Calculated properties

## gallium phosphide (GaP), aluminum interstitial defect
DD-RSH-CAM results
closest aluminum–phosphorus distance, charge state +3: 2.35 Å
closest aluminum–phosphorus distance, charge state -1: 2.30 Å